| Crystal | Symmetry | System | Functional | Result |
|---|---|---|---|---|
| Ag₂AuSn | #123 | neutral Au monovacancy, periodic cell with 32 atoms | r2SCAN | density of states within about 0.4 eV of the Fermi energy 0.313 states/eV per atom |
| NiSi | #59 | Mn on the Si site, 1 of 16 replaced | OFR2 | density of states within about 0.4 eV of the Fermi energy 0.264 states/eV per atom; spin polarisation near the Fermi level -7.50 %; total spin magnetic moment of the cell 4.29 Bohr magnetons; max. atomic spin moment ms 3.563 Bohr magnetons |